First-principles data

rev-vdW-DF2 predicts that deposition of solid W from gaseous WF6 and CH3CH(CH3)OH by WF6 + 3 CH3CH(CH3)OH → W + 3 CH3C(CH3)O + 6 HF, with all other species gaseous (remark: this method missed its lab check, putting depositions too far uphill) has a reaction energy (electronic) of 4.96 eV, a reaction Gibbs energy at 200 °C with all gaseous species at partial pressures of 1 bar of 0.92 eV, a reaction Gibbs energy at 300 °C with all gaseous species at partial pressures of 1 bar of 0.16 eV and a reaction Gibbs energy at 400 °C with all gaseous species at partial pressures of 1 bar of -0.60 eV.